Na2AlGaS4 (I-42m)
functional: HSE06+BSE
binding energy of the lowest direct exciton: 0.473 eV
refractive index at 589 nm with excitons: 2.408